First-principles data

Crystal, Space group, Theory, ΔE_f [eV/atom]
AsSbTe2Y4, "P2/m, monoclinic", r2SCAN+rVV10, -1.64